First-principles data

Task: estimate the SevenNet-0 (machine-learned potential) result for Ti2RuNiBi2 (I-42d).
Answer: lowest Γ-point phonon frequency excluding acoustic modes (imaginary reported as negative) 40.65 cm^-1

Task: estimate the PBEsol result for Ta3MoN2 (P3m1, trigonal).
Answer: lowest Γ-point phonon frequency excluding acoustic modes (imaginary reported as negative) 58.69 cm^-1

Task: estimate the PBEsol result for CsCdCoH6 (P312, trigonal).
Answer: lowest Γ-point phonon frequency excluding acoustic modes (imaginary reported as negative) 47.22 cm^-1

Q: What does rVV10 give for C10H4N4S4 (P21/c, monoclinic)?
A: The lowest Γ-point phonon frequency excluding acoustic modes (imaginary reported as negative) is 40.48 cm^-1.

Q: What does Stillinger-Weber (force field) give for Hg4Zn2SeTe5 (Cm, monoclinic)?
A: The lowest Γ-point phonon frequency excluding acoustic modes (imaginary reported as negative) is 38.22 cm^-1.

Q: What does r2SCAN give for δ-TiH2 (Fm-3m, cubic) (uniaxial strain ε = +2% along [110])?
A: The lowest Γ-point phonon frequency excluding acoustic modes (imaginary reported as negative) is 1073 cm^-1.

Task: estimate the PBEsol result for SnSi4C5 (P3m1, trigonal).
Answer: lowest Γ-point phonon frequency excluding acoustic modes (imaginary reported as negative) 98.43 cm^-1

Task: estimate the MACE-MPA-0+D3(BJ) (machine-learned potential) result for Ge3H10Cl2N2O4 (P-1).
Answer: lowest Γ-point phonon frequency excluding acoustic modes (imaginary reported as negative) 37.71 cm^-1

Q: What does PBEsol give for MnPtNiGa (F-43m, cubic)?
A: The lowest Γ-point phonon frequency excluding acoustic modes (imaginary reported as negative) is 117.2 cm^-1.

Q: What does PET-OMat-S (machine-learned potential) give for CoPt3Fe12 (P4/mmm, tetragonal)?
A: The lowest Γ-point phonon frequency excluding acoustic modes (imaginary reported as negative) is 74.74 cm^-1.

Q: What does PBEsol give for CsAg2TlSe2 (P-3m1, trigonal)?
A: The lowest Γ-point phonon frequency excluding acoustic modes (imaginary reported as negative) is 42.16 cm^-1.

Task: estimate the MACE-MPA-0 (machine-learned potential) result for In3B2PAs4 (Imm2, orthorhombic).
Answer: lowest Γ-point phonon frequency excluding acoustic modes (imaginary reported as negative) 25.44 cm^-1

Task: estimate the PBEsol result for Sc3Ni4Zn2 (C2/m, monoclinic).
Answer: lowest Γ-point phonon frequency excluding acoustic modes (imaginary reported as negative) 70.70 cm^-1

Q: What does PET-OMat-S (machine-learned potential) give for LiSmSe2 (R-3m, rhombohedral)?
A: The lowest Γ-point phonon frequency excluding acoustic modes (imaginary reported as negative) is 105.8 cm^-1.

Q: What does optB88-vdW give for VCuGa2 (P4/mmm, tetragonal)?
A: The lowest Γ-point phonon frequency excluding acoustic modes (imaginary reported as negative) is 143.4 cm^-1.

Q: What does rVV10 give for C10H12N2O8S2 (P-1, triclinic)?
A: The lowest Γ-point phonon frequency excluding acoustic modes (imaginary reported as negative) is 53.56 cm^-1.